Computed values

1. amorphous In-Ga-Zn oxide (In:Ga:Zn = 1:2:1), O atom (neighbours In at 2.10 Å (which has 5 O), In at 2.14 Å (6 O), In at 2.19 Å (6 O), In at 2.23 Å (6 O)), defect-free, quenched sample 5, 1 eV broadening, energy scale calibrated to ZnO's measured peak: r2SCAN with a full core hole (remark: not checked against measurements; a learned potential made the glass) O K-edge XANES peak height (absolute cross section, peak 1 of 3) 1.33 Mb, O K-edge XANES peak height (absolute cross section, 2nd of 3 peaks) 0.58 Mb, maximum cross-section of the 3rd of 3 peaks in the O K-edge absorption spectrum 0.82 Mb
2. ordered Mg0.75Cd0.25Te in #215, Mo-for-Cd substitution (MoCd), an ordered alloy: HSE06 hybrid DFT (remark: spin-orbit coupling matters here, and is left out; less sure for a partly filled d or f shell; the host's gap may be too narrow) trap level E_t − E_v (2+/+) 0.47 eV, trap depth E_c − E_t (2+/+) 2.28 eV, trap level E_t − E_v (+/0) 1.13 eV, donor ionization energy (+/0) 1.62 eV, acceptor ionization energy (0/-) 2.12 eV, trap depth E_c − E_t (0/-) 0.63 eV
3. the reaction AlI3* → AlI2* + I* on Al-terminated θ-CuAl2(001) precovered with 1.1 iPr-amd per nm², 1.83 nm² cell, iPr-amd: N,N'-diisopropylacetamidinate: optB88-vdW//rev-vdW-DF2 (remark: the same calculation in rev-vdW-DF2 missed its lab check on clean surfaces' barriers; the surface itself rearranges; the layer rearranges into a higher form than its reference, and a lower one may exist; the clean surface's value is doubtful; the clean surface's cell may differ in width) change in transition-state energy from the clean surface, with both energies relative to the gas -0.21 eV
4. monoclinic HfO2 in #14, Sc-for-Hf substitution paired with a Si-for-Hf substitution (ScHf–SiHf), charge -2, C1 symmetry, local vibrational mode: the 2nd highest of 2, mainly a stretch of O-Si: r2SCAN meta-GGA (remark: its lab check passed, but had no case like this; may lie within the host's longitudinal optical band) vibrational frequency in the harmonic approximation 839 cm⁻¹, ω_harm (defect ²⁸Si → ³⁰Si) 834 cm⁻¹
5. clean Mo(110) surface, band of the antisymmetric deformation of CH3 bonded to Si (2 modes per cell) at the reacting site after the step SiMe3(NMe2) → SiMe3* + NMe2*, 1.1 nm² cell: r2SCAN+rVV10 (remark: such values missed their lab check in r2SCAN+rVV10; the product may have lower forms) harmonic vibrational frequency (intensity-weighted average) 1434 cm⁻¹, harmonic frequency with H replaced by D 1036 cm⁻¹
6. the reaction Al(CH3)2Cl* → Al(CH3)2* + Cl* on Al/Ir-terminated IrAl(110) precovered with 2.9 CH2CHCH2 per nm², 1.02 nm² cell: r2SCAN+rVV10//rev-vdW-DF2 (remark: the same calculation in rev-vdW-DF2 missed its lab check on clean surfaces' barriers; the layer rearranges into a higher form than its reference, and a lower one may exist) activation energy from the adsorbed reactant 1.31 eV, transition-state energy referenced to the vapour-phase reactant -0.81 eV
7. ordered In0.5Al0.5P in #115, Bi-for-In substitution (BiIn): G0W0@r2SCAN + r2SCAN relaxation energies (remark: spin-orbit coupling matters here, and is left out; not converged with the cell's size; not checked against measurements) trap level E_t − E_v (2+/+) 0.48 eV, trap level E_t − E_v (+/0) 1.04 eV
8. amorphous indium gallium zinc oxide with an atomic ratio of In:Ga:Zn = 3:1:1, In atom (bonded to 5 O and 1 H; to 6 O without the defect; 2.04 Å from the defect) at an O vacancy holding one H (charge +1; as H on metal; the missing O was bonded to 4 In; nearest metals In at 2.1 Å, In at 2.2 Å, In at 2.6 Å, In at 2.6 Å and In at 3.7 Å): r2SCAN meta-GGA (remark: not checked against measurements; a learned potential made the glass; without the cell's charged background, about 0.2 eV higher per unit of positive charge; with the core hole its sign may differ) initial-state chemical shift of the In 1s binding energy from its mean in the defect-free film 0.48 eV, initial-state indium 1s core-electron binding energy minus that of the same atom without the defect 0.44 eV
9. Ge(111) surface covered with adsorbed hydrogen, reaction SiCl2(g) + H* → SiHCl2* (insertion in a surface bond) at a surface Ge atom, 1.25 nm² cell: rev-vdW-DF2//r2SCAN+rVV10 (remark: not checked against measurements) reactant adsorption energy (negative if bound) -0.48 eV, product energy referenced to the separated reactants -1.80 eV
10. Si self-diffusion along the Σ3 (111)[1-10] symmetric tilt grain boundary in diamond-cubic Si, charge 0: r2SCAN meta-GGA (remark: not checked against measurements; a filled level lies in the conduction band, so the defect's own charge may not be the cell's) self-interstitial migration barrier along [1-10] (Si) 0.31 eV, self-interstitial migration barrier along [11-2] (Si) 0.31 eV
11. Ge(001) with an overlayer of GeO2, O atom (bonded to 3 Ge at 1.84 to 2.00 Å; 5.1 Å from the defect's centre; 1.9 Å into the amorphous GeO2 from the interface) at an O vacancy (charge 0; 4.9 Å into the amorphous GeO2 from the interface) in a stack: HSE06 ΔSCF (remark: atoms' shifts narrowly missed their lab check; one small model of the interface; atoms move off their sites; not converged with the cell's size) O 1s binding energy shift relative to the average inside the defect-free amorphous GeO2 0.91 eV
12. gaseous Hf(OMe)4(OMe2), name: (dimethyl ether)tetramethoxohafnium: ωB97M-V without VV10//ωB97X-D3(BJ) magnitude of the dipole moment 1.40 D
13. interstitial molecular N2 in amorphous gallium zinc oxide (Ga:Zn = 1:5), mean over sites beside voids: DD-PBE0 (remark: a learned potential made the glass; not checked against measurements; a lower hop is often missed; one hop doesn't show how mobile it is) lowest single-hop diffusion barrier for N2 (q = 0) 1.54 eV
14. reaction Hf(cyclo[CCHCHCHCH])Cl3* → HfCl3* + cyclo[CCHCHCHCH]* on Si-terminated HfSi(210) (axes b < c < a): harmonic transition-state theory on r2SCAN+rVV10//rev-vdW-DF2 (remark: the same calculation in rev-vdW-DF2 missed its lab check on barriers; an adsorbate's ring lies on the surface, and has nearly left its metal; the saddle has no imaginary mode on a rigid slab) log10 k_fwd (s⁻¹) at 200 °C 9.1, log10 k_fwd (s⁻¹) at 300 °C 9.7, log10 k_fwd (s⁻¹) at 400 °C 10.2
15. amorphous In-Zn oxide (In:Zn = 1:2), O atom (bonded to 1 In and 3 Zn at 1.94 to 2.10 Å) (the higher in coupling of 2 such), defect-free, quenched sample 4: HSE06 on r2SCAN geometries (remark: such values missed their lab check; a learned potential made the glass) ¹⁷O quadrupole coupling constant (C_Q) -1.46 MHz
16. rhombohedral Bi2Te3, Ge-for-Te substitution (GeTe), on the 6c site with 3 Bi + 2 Te neighbours at a mean 3.36 Å: r2SCAN+rVV10 net atomic charge of Ge from Bader analysis, defect charge state +4 0.39 e, net atomic charge of Ge from Bader analysis, defect charge state -2 -0.15 e